## Al5N2P3(11-20) slab in R3m, 5.4 Å thick layer
PET-MAD-S 1.6 (machine-learned potential) results
surface energy: 0.81 J/m²

## C3Nb2Ta(010) slab in Immm, 4.4 Å thick layer
MACE-MPA-0 (machine-learned potential) results
surface energy: 1.81 J/m²